Simulation summary

(100)-oriented Si slab with a 2×1 reconstruction and every dimer atom singly terminated by Cl, one impact of a neutral 35 eV Ar atom, incident along the normal, aimed at a point 0.1 Å from the highest Si atom, on a line that passes 0.75 Å from Cl 1.9 Å above the top and 0.10 Å from Si at the top, slab at 0 K, depths below the host's highest atom, negative above it
functional: r2SCAN molecular dynamics
remark: one trajectory, not a mean
ΔE_pot at 311 fs: 17.09 eV
ΔE_pot at 521 fs: 12.91 eV

RhBe in Pm-3m
functional: r2SCAN + Boltzmann transport
remark: this method missed its lab check
phonon contribution to the electrical resistivity at 295 K: 5.98 uOhm cm
phonon contribution to the electrical resistivity at 373 K: 7.80 uOhm cm
phonon contribution to the electrical resistivity at 673 K: 13.9 uOhm cm

isolated neutral N–Zr atom pair, lowest electronic state found, head-on collision, by centre-of-mass energy
functional: scalar-relativistic LDA
remark: not checked against measurements
distance of closest approach at 1 eV: 1.254 angstrom
distance of closest approach at 3 eV: 1.223 angstrom
distance of closest approach at 10 eV: 1.142 angstrom
distance of closest approach at 30 eV: 1.011 angstrom
distance of closest approach at 100 eV: 0.820 angstrom
distance of closest approach at 300 eV: 0.624 angstrom

amorphous In-Ga oxide (In:Ga = 1:5), Ga atom (neighbours O at 1.84, 1.90, 1.91 and 2.18 Å; nearest metal Ga at 2.69 Å; 1.83 Å from the defect) with the most spin in its sphere at an O vacancy (charge +1; the missing O was bonded to 3 Ga; nearest metals Ga at 1.2 Å, Ga at 1.8 Å, Ga at 3.3 Å, Ga at 3.6 Å and Ga at 3.6 Å)
functional: LAK on r2SCAN geometries
remark: a learned potential made the glass; this form is never the stable one in HSE06
site-projected s spin magnetisation (PAW sphere): 0.084 electrons
atomic p spin population (PAW sphere): 0.067 electrons
spin-up minus spin-down d occupation in the atom's PAW sphere: 0.008 electrons

bare Ru(0001), I atom (bonded to 3 Ru of the surface) of reacted TiI4 (split into I3Ti (on Ru) and I (on Ru)), coverage 0.99 per nm²
functional: r2SCAN on r2SCAN+rVV10 geometries
remark: other products may be lower
Q_Bader of I (ground state): -0.25 e
Bader charge of I with the core hole (hole charge included): 0.03 e
number of electrons gained by the adsorbate on core-hole formation from Bader analysis, which overestimates the charge transfer: 0.81

amorphous mixed oxide of indium, gallium and zinc in the atomic proportions 1:2:1, O atom (neighbours Ga at 1.84 Å (which has 4 O), Zn at 1.92 Å (4 O), In at 2.06 Å (5 O); 2.42 Å from the defect) at interstitial H (charge 0; as H on metal; nearest metals Zn at 1.8 Å, Ga at 2.5 Å, Ga at 2.9 Å, Ga at 3.0 Å and Ga at 3.1 Å)
functional: r²SCAN
remark: a learned potential made the glass; this form is never the stable one in HSE06
Fermi contact coupling A_iso of ¹⁷O: -36.8 MHz
smallest-magnitude principal value of the ¹⁷O hyperfine tensor: -24.5 MHz
principal ¹⁷O HFCC (middle in magnitude): -25.1 MHz
principal ¹⁷O hyperfine coupling constant of largest magnitude: -60.7 MHz

monoclinic HfO2 in P21/c, Mg_Hf-C_O associate, in its lowest form at each charge
functional: r²SCAN
remark: not checked against measurements
minimum principal component of the elastic dipole tensor, charge state +2, Fermi level at the valence band maximum (positive for expansion): -1.5 eV
median eigenvalue of Pij for q = +2 and EF = Ev (positive = lattice expansion): 2.1 eV
maximum eigenvalue of the elastic dipole tensor Pij for q = +2 and EF = E_VBM (positive = expansive): 5.0 eV

SrTiO3 crystallized in a perovskite lattice, (001) film clamped to the lattice of SrMoO3, space group Ima2, pseudocubic axes a ≤ b, single domain at 0 K and fixed strain
functional: r2SCAN+rVV10 with PBEsol's Born charges and ε∞
remark: this method missed its lab check; the cell is polar, so this may be a frozen ferroelectric's response; omits the quantum motion that keeps real SrTiO3 non-polar
large-signal εr (E ⊥ film plane, ±1 MV/cm): 108
out-of-plane ΔP at 1 MV/cm: 9.49 μC/cm²
volumetric energy storage density (ESD) at 1 MV/cm applied across the film thickness: 4.54 J/cm³